{"compound": "rhombohedral Nb3Mo2B12 (01-15)", "space_group": "R-3m, No. 166", "method": "r2SCAN", "surface energy [J/m2]": 2.28}